Compound, Symmetry, System, Functional, Charge-state transition level (2+/1+) referenced to the VBM [eV], Charge-state transition level (2+/1+) under the CBM [eV], Charge-state transition level (1+/0) referenced to the VBM [eV], Donor ionization energy (1+/0) [eV], Acceptor ionization energy (0/1−) [eV], Charge-state transition level (0/1−) under the CBM [eV]
La2Zr2O7, C2/m, "N on O's site, site 4i at 0.44 0 0.72", HSE06, 1.60, 4.03, 1.85, 3.79, 2.11, 3.53